DFT results

Compound & Symmetry & Case & Theory & Remark & Highest zone-center phonon [cm⁻¹] \\
\hline
Al$_2$TeSe & R3m & cell parameters taken from Ga$_2$TeSe & PET-OMAD-S+D3(BJ) (machine-learned potential) & without LO-TO splitting & 450 \\